{"formula": "perovskite DyVO3", "xc": "a study of an altermagnet's splitting in HSE06 (with r2SCAN+U's k-mesh correction)", "remark": "from a coarse k-mesh", "HSE06 mean altermagnetic band splitting [eV]": 0.015}
{"formula": "LiMnF4", "sg": "P2_1/c", "xc": "a test of r2SCAN+U's magnetic order (no splitting calculated)", "HSE06 mean altermagnetic band splitting [eV]": 0.000}
{"formula": "CoTaO4", "sg": "I4_1md", "xc": "HSE06 hybrid DFT", "HSE06 mean altermagnetic band splitting [eV]": 0.067}
{"formula": "AgCoF5", "sg": "C2/c", "xc": "HSE06 hybrid DFT", "HSE06 mean altermagnetic band splitting [eV]": 0.022}
{"formula": "YMn2CmO3Te2", "sg": "C222", "xc": "HSE06 hybrid DFT", "HSE06 mean altermagnetic band splitting [eV]": 0.159}
{"formula": "Li3Mn2(CO3)3F", "sg": "Cc", "xc": "a test of r2SCAN+U's magnetic order (no splitting calculated)", "remark": "not an altermagnet, but too close in energy to one to be ranked", "HSE06 mean altermagnetic band splitting [eV]": 0.000}